Computed values

Cu at the grain boundary of a Σ5 (001) twist bicrystal of fcc Ir, GB solute coverage = 1.35 atoms nm⁻² / r²SCAN (remark: this method missed its lab check) / segregation energy at the most favorable segregation site, referenced to the lowest-energy bulk Ir site (negative means segregation is favorable) -0.27 eV